Simulation summary

With r²SCAN, we obtain for Na_Zn at the ISF on the (111) plane in ZnTe (zinc telluride) [F-43m] (q = -1) a Bader charge of Na (on the site nearest the fault plane) of 0.81 e, a distance from Na to its nearest atom (on the site nearest the fault plane) of 2.875 Å, a Bader charge of Na (far from the fault) of 0.80 e and a distance from Na to its nearest atom (far from the fault) of 2.863 Å. With r2SCAN+rVV10, we obtain for Na single atom + V_Te(top) + V_Te(bottom), same column, in free-standing 1H-MoTe2 monolayer (relaxed adsorption geometry) a Bader charge of Na of 0.87 e, a Hirshfeld moment of Na of 0.00 μB, a net spin moment of 1 μB and a shortest Na-Mo distance of 3.28 Å. Calculations on a single interstitial Na atom in a-TeO2 (total charge +1, sample mean over the set of cells) with r²SCAN (remark: a learned potential made the glass) yield a Bader charge of Na (at the start of migration) of 0.89 e, a net spin moment (at the start of migration) of 0 μB, a distance from Na to its nearest atom (at the start of migration) of 2.25 Å and a strain energy of the glass (at the start of migration) of 0.60 eV. With r2SCAN+rVV10, we obtain for one Na atom on a free-standing trigonal-prismatic (1H) MoSe2 monolayer with two adjacent Se top-bottom pairs missing (relaxed adsorption geometry) a Bader charge of Na of 0.89 e, a Hirshfeld moment of Na of 0.00 μB, a net spin moment of 1 μB, a shortest Na-Se distance of 2.88 Å and a shortest Na-Mo distance of 3.26 Å. Calculations on vacancy-mediated sodium diffusion in Al3Sc (scandium trialuminide) [Pm-3m] (Al-site substitutional–vacancy pair, vacancy also on the Al site) with r²SCAN yield a Bader charge of Na (at the transition state) of 0.70 e, a magnetic moment of Na (at the transition state) of 0.0 μB, a relaxation volume (at the transition state) of 12.3 Å³, a shortest Na-Al distance (at the transition state) of 2.90 Å and a shortest Na-Sc distance (at the transition state) of 2.94 Å. Calculations on sodium substituting for tantalum (Na_Ta) in TaSi2 (tantalum disilicide) [P6222] with r²SCAN yield a Bader charge of Na of 0.76 e, a magnetic moment of Na of 0.0 μB, a relaxation volume of 4.9 Å³, a shortest Na-Si distance of 2.61 Å and a shortest Na-Ta distance of 3.25 Å. Calculations on free-standing h-BN monolayer with one six-membered ring removed, plus one Na adatom (relaxed adsorption geometry) with r2SCAN+rVV10 yield a Bader charge of Na of 0.87 e, a Hirshfeld moment of Na of 0.10 μB, a net spin moment of 1 μB, a shortest Na-B distance of 2.61 Å and a shortest Na-N distance of 2.65 Å. With r2SCAN (VASP), we obtain for interstitial sodium at a (0001) triple Shockley-type stacking fault, (5,3) in Zhdanov notation, in SiC (silicon carbide) [P63mc] (4H polytype, Zhdanov notation read towards the Si face, charge state +1) a Bader charge of Na (on the lowest site in or beside the fault) of 0.7 e, a shortest Na-C distance (on the lowest site in or beside the fault) of 2.087 Å, a Bader charge of Na (far from the fault) of 0.7 e and a shortest Na-C distance (far from the fault) of 2.087 Å. Calculations on the Na interstitial at the (10-10) IDB* inversion domain boundary in AlN (aluminum nitride) [P63mc] (q = +1) with r²SCAN yield a Bader charge of Na (on the lowest site in the fault) of 0.77 e, a distance from Na to its nearest atom (on the lowest site in the fault) of 2.12 Å, a Bader charge of Na (far from the fault) of 0.76 e and a distance from Na to its nearest atom (far from the fault) of 2.098 Å. Calculations on one Na atom on free-standing pristine monolayer 1T-PtSe2 (where it lands) with r2SCAN+rVV10 yield a Bader charge of Na of 0.87 e and a shortest Na-Se distance of 2.89 Å. Calculations on one Na atom on a substrate-free 1T-PtS2 single layer with an isolated S vacancy in the upper atomic plane of S (binding site reached from above the sheet) with r2SCAN+rVV10 yield a Bader charge of Na of 0.90 e, a Hirshfeld moment of Na of 0.00 μB, a net spin moment of 1 μB and a shortest Na-Pt distance of 2.99 Å. Calculations on sodium substituting for aluminum (Na_Al) in TiAlN2 [I41/amd] (alloy with an ordered atomic arrangement) with r²SCAN yield a Bader charge of Na of 0.81 e, a magnetic moment of Na of 0.0 μB, a relaxation volume of 3.9 Å³ and a shortest Na-N distance of 2.15 Å. Calculations on a single Na interstitial in H-free a-SiOC containing 9% C (total charge +1, sample mean over the set of cells) with r²SCAN (remark: the glass is a bond-switching model) yield a Bader charge of Na (at the transition state of migration) of 0.94 e, a net spin moment (at the transition state of migration) of 0 μB, a distance from Na to its nearest atom (at the transition state of migration) of 2.37 Å and a strain energy of the glass (at the transition state of migration) of 0.28 eV. Calculations on an extra Na atom in amorphous Ta4N5 (relaxed from the largest voids, mean over sites) with r²SCAN (remark: a learned potential made the glass) yield a Bader charge of Na (at rest) of 0.82 e, a Bader volume of Na (at rest) of 7.2 Å³, a magnetic moment of Na (at rest) of 0.0 μB and a distance from Na to its nearest atom (at rest) of 2.29 Å. Calculations on one Na atom on free-standing pristine monolayer GaSe (where it lands) with r2SCAN+rVV10 yield a Bader charge of Na of 0.85 e and a shortest Na-Se distance of 2.93 Å. Calculations on one Na atom on suspended single-layer 1H-WS2 with a vacancy cluster of one W plus three nearest-neighbour S atoms, cut from the top face (binding site reached from above the sheet) with r2SCAN+rVV10 yield a Bader charge of Na of 0.89 e, a Hirshfeld moment of Na of 0.01 μB, a net spin moment of 1 μB, a shortest Na-S distance of 2.94 Å and a shortest Na-W distance of 3.27 Å.